Simulation summary

ErPd₃S₄ (Pm3̄n) was studied in r²SCAN, where its absorptive part of the interband relative permittivity at 0.5 eV equals 23, its absorptive part of the interband relative permittivity at 0.75 eV equals 8.2, its absorptive part of the interband relative permittivity at 1 eV equals 2.5, its absorptive part of the interband relative permittivity at 1.25 eV equals 4.1, its absorptive part of the interband relative permittivity at 1.5 eV equals 6.0 and its absorptive part of the interband relative permittivity at 2 eV equals 14.
Within r²SCAN, Nb₅SbSi₂ (I4/mcm) is found to have an absorptive part of the interband relative permittivity at 3 eV of 13 and an absorptive part of the interband relative permittivity at 5 eV of 12.
Ca2Au7Ga (P-4m2) was studied in r²SCAN, where its absorptive part of the interband relative permittivity at 3 eV equals 8.0 and its absorptive part of the interband relative permittivity at 5 eV equals 5.3.
AgPd₆Rh (P4/mmm) was studied in r²SCAN, where its absorptive part of the interband relative permittivity at 0.5 eV equals 105, its absorptive part of the interband relative permittivity at 0.75 eV equals 84, its absorptive part of the interband relative permittivity at 1 eV equals 65, its absorptive part of the interband relative permittivity at 1.25 eV equals 41, its absorptive part of the interband relative permittivity at 1.5 eV equals 31 and its absorptive part of the interband relative permittivity at 2 eV equals 20.
CaIr₃Si₂ (P6/mmm) was studied in r²SCAN, where its absorptive part of the interband relative permittivity at 3 eV equals 7.5 and its absorptive part of the interband relative permittivity at 5 eV equals 5.3.
Zr3TiC2Se2 (P3m1) was studied in r²SCAN, where its absorptive part of the interband relative permittivity at 0.5 eV equals 44, its absorptive part of the interband relative permittivity at 0.75 eV equals 38, its absorptive part of the interband relative permittivity at 1 eV equals 34, its absorptive part of the interband relative permittivity at 1.25 eV equals 27, its absorptive part of the interband relative permittivity at 1.5 eV equals 20 and its absorptive part of the interband relative permittivity at 2 eV equals 9.7.
Within r²SCAN, PtRhSi (F4̄3m) is found to have an absorptive part of the interband relative permittivity at 0.5 eV of 16, an absorptive part of the interband relative permittivity at 0.75 eV of 16, an absorptive part of the interband relative permittivity at 1 eV of 16, an absorptive part of the interband relative permittivity at 1.25 eV of 17, an absorptive part of the interband relative permittivity at 1.5 eV of 16 and an absorptive part of the interband relative permittivity at 2 eV of 19.
PdRh₆V (P4/mmm) was studied in r²SCAN, where its absorptive part of the interband relative permittivity at 3 eV equals 18 and its absorptive part of the interband relative permittivity at 5 eV equals 4.5.
AgB₂Ca₂Rh₅ (P4/mbm) was studied in r²SCAN, where its absorptive part of the interband relative permittivity at 3 eV equals 11 and its absorptive part of the interband relative permittivity at 5 eV equals 6.6.
Ag₂LaMg₁₀ (Fmmm) was studied in r²SCAN, where its absorptive part of the interband relative permittivity at 3 eV equals 9.2 and its absorptive part of the interband relative permittivity at 5 eV equals 1.9.
Within r²SCAN, Pd₂Sn (P6₃/mmc) is found to have an absorptive part of the interband relative permittivity at 3 eV of 9.3 and an absorptive part of the interband relative permittivity at 5 eV of 8.2.
VSiP (C2/m) was studied in r²SCAN, where its absorptive part of the interband relative permittivity at 3 eV equals 31 and its absorptive part of the interband relative permittivity at 5 eV equals 20.
Within r²SCAN, SiB₆ (silicon hexaboride) (R3̄m) is found to have an absorptive part of the interband relative permittivity at 3 eV of 2.3 and an absorptive part of the interband relative permittivity at 5 eV of 4.9.
Within r²SCAN, Nb3Rh3Pd2 (Pmmm) is found to have an absorptive part of the interband relative permittivity at 3 eV of 20 and an absorptive part of the interband relative permittivity at 5 eV of 10.
Within r²SCAN, Au₄BiSi (Cmcm) is found to have an absorptive part of the interband relative permittivity at 0.5 eV of 51, an absorptive part of the interband relative permittivity at 0.75 eV of 58, an absorptive part of the interband relative permittivity at 1 eV of 45, an absorptive part of the interband relative permittivity at 1.25 eV of 41, an absorptive part of the interband relative permittivity at 1.5 eV of 34 and an absorptive part of the interband relative permittivity at 2 eV of 25.
Within r²SCAN, STaV (P2₁/c) is found to have an absorptive part of the interband relative permittivity at 0.5 eV of 64, an absorptive part of the interband relative permittivity at 0.75 eV of 46, an absorptive part of the interband relative permittivity at 1 eV of 40, an absorptive part of the interband relative permittivity at 1.25 eV of 32, an absorptive part of the interband relative permittivity at 1.5 eV of 28 and an absorptive part of the interband relative permittivity at 2 eV of 25.